DFT results

The (100) surface of Li3PS2Se2 (P-421m) (15.4 Å film) was studied in r2SCAN (remark: doubtful: it includes the strain energy of another functional's geometry), where its surface energy per unit area equals 0.28 J/m^2.